Simulation summary

zirconium(IV) telluride in P3̄m1, No. 164, 2D sheet, 4 layers thick by PBE+D3(BJ) => work function φ 4.88 eV
(110) B11 ZrAg surface in P4/nmm, No. 129, 9.7 Å thick by GGA-PBEsol => work function φ 4.21 eV
Cu2TlTe2 in I4/mmm, (101) surface, 3.9 Å film by GGA-PBE => work function φ 4.93 eV
(110) Mn₂ZnAl surface in P4/mmm, No. 123, 3.8 Å thick by GGA-PBE => work function φ 4.09 eV
(112̄0) PbSiC₂ surface in R3m, No. 160, 8.5 Å thick by GGA-PBEsol => work function φ 4.63 eV
NdLaTe₆, V_Te× defect (next to 2 Nd and 4 Te) in a sheet, 32-atom simulation cell by GGA-PBEsol (remark: doubtful) => work function φ 5.10 eV
(010) WMoGeSi₃ surface in Amm2, No. 38, 6.8 Å thick by WC => work function φ 4.38 eV
CoCu₂, thin (0001)-oriented layer, thickness ≈ 13 Å, indexed as {111} in the underlying cubic cell, Au substituted for the outermost Cu by GGA-PBE => work function φ 5.09 eV
rhombohedral Sb in R-3m, (0001) surface, 7.4 Å film by GGA-PBEsol => work function φ 4.38 eV; vs measured: Sb (rhombohedral, R-3m): work function 4.6 eV
TaWMo, thin (100)-oriented layer, thickness t ≈ 8 Å (ordered-cell indices) by LDA => work function φ 3.81 eV
(112̄0) hcp rhenium surface in P6₃/mmc, No. 194, 4.1 Å thick by GGA-PBE => work function φ 4.49 eV; vs measured: work function 5.08 eV (single crystal, (11-20) face, clean surface, field emission)
AlCu, thin (100)-oriented layer, ca. 9 Å thick by GGA-PBE => work function φ 3.83 eV